{"compound": "perovskite KMgF3", "space_group": "Pm-3m", "system": "neutral K vacancy, 40-atom cell", "method": "LDA", "remark": "doubtful", "M_tot per cell [Bohr magnetons]": 0.002, "largest atomic spin magnetic moment [Bohr magnetons]": 0.000}
{"compound": "Cu6Hg3As4S12", "space_group": "R3", "system": "neutral As-on-S antisite (site 4 of 4), 25-atom cell", "method": "GGA-PBE", "remark": "doubtful", "M_tot per cell [Bohr magnetons]": 0.447, "largest atomic spin magnetic moment [Bohr magnetons]": 0.062}
{"compound": "InAlN2", "space_group": "P3m1", "system": "neutral N vacancy (next to 3 Al and 1 In), 36-atom cell", "method": "GGA-PBEsol", "remark": "doubtful", "M_tot per cell [Bohr magnetons]": 0.389, "largest atomic spin magnetic moment [Bohr magnetons]": 0.011}
{"compound": "Al4Se3S", "space_group": "P3m1", "system": "Ge substituting for Al (site 3 of 4), 1 in 16", "method": "PBE+D3(BJ)", "remark": "doubtful", "M_tot per cell [Bohr magnetons]": 0.108, "largest atomic spin magnetic moment [Bohr magnetons]": 0.003}
{"compound": "Ga4S2SeTe", "space_group": "P3m1, trigonal", "system": "neutral Te antisite on the Ga site (site 4 of 4), simulation box of 32 atoms", "method": "LDA", "remark": "doubtful: the moment doesn't fit the electron count, so bands are partly filled on this k-mesh", "M_tot per cell [Bohr magnetons]": 0.549, "largest atomic spin magnetic moment [Bohr magnetons]": 0.167}
{"compound": "germanium nitride", "space_group": "I-43d, cubic", "system": "Bi substituting for Ge, 1-in-12 replacement", "method": "SCAN", "remark": "doubtful", "M_tot per cell [Bohr magnetons]": 0.926}
{"compound": "Ge2N4Sn", "space_group": "Imma, orthorhombic", "system": "C substituting for N (next to 3 Ge and 1 Sn), 1-in-16 replacement", "method": "GGA-PBE", "M_tot per cell [Bohr magnetons]": 1, "largest atomic spin magnetic moment [Bohr magnetons]": 0.164}
{"compound": "MgO5TiZr", "space_group": "Amm2, orthorhombic", "system": "N substituting for O (next to 2 Mg and 2 Ti), 10% N doping", "method": "LAK", "M_tot per cell [Bohr magnetons]": 1, "largest atomic spin magnetic moment [Bohr magnetons]": 0.573}
{"compound": "defect chalcopyrite manganese thiogallate", "system": "neutral Mn antisite on the Ga site (site 1 of 2), simulation box of 35 atoms", "method": "GGA-PBE", "M_tot per cell [Bohr magnetons]": 29, "largest atomic spin magnetic moment [Bohr magnetons]": 4.116}
{"compound": "Ge3Se2SnTe2", "space_group": "P1, triclinic", "system": "neutral vacancy on the Te sublattice (next to 5 Ge and 1 Sn), simulation box of 32 atoms", "method": "HSE", "remark": "doubtful", "M_tot per cell [Bohr magnetons]": 0.000}
{"compound": "gallium nitride", "space_group": "P63mc, hexagonal", "system": "neutral N self-interstitial, 36-atom supercell at +3.6% (0001) epitaxial strain", "method": "LDA", "M_tot per cell [Bohr magnetons]": 1, "largest atomic spin magnetic moment [Bohr magnetons]": 0.372}
{"compound": "ZB indium arsenide", "system": "neutral vacancy on the As sublattice, simulation box of 32 atoms", "method": "GGA-PBEsol", "remark": "doubtful", "M_tot per cell [Bohr magnetons]": 0.263, "largest atomic spin magnetic moment [Bohr magnetons]": 0.010}
{"compound": "Mg3S5SeZn3", "space_group": "P3m1, trigonal", "system": "Ga substituting for Zn (site 1 of 3), 1-in-12 replacement", "method": "GGA-PBEsol", "remark": "doubtful: the moment doesn't fit the electron count, so bands are partly filled on this k-mesh", "M_tot per cell [Bohr magnetons]": 0.757, "largest atomic spin magnetic moment [Bohr magnetons]": 0.143}
{"compound": "Al2GaInN4", "space_group": "P3m1, trigonal", "system": "Mg substituting for Ga, 1-in-4 replacement", "method": "HSEsol", "remark": "doubtful", "M_tot per cell [Bohr magnetons]": 0.000, "largest atomic spin magnetic moment [Bohr magnetons]": 0.112}
{"compound": "Al2O3", "space_group": "R-3", "system": "Sn substituting for Al (site 1 of 3), 1 in 16", "method": "LDA", "M_tot per cell [Bohr magnetons]": 0.925, "largest atomic spin magnetic moment [Bohr magnetons]": 0.326}
{"compound": "AlInS3", "space_group": "R3c, rhombohedral", "system": "Ge substituting for In, 1-in-6 replacement", "method": "GGA-PBE", "remark": "doubtful", "M_tot per cell [Bohr magnetons]": 0.245, "largest atomic spin magnetic moment [Bohr magnetons]": 0.046}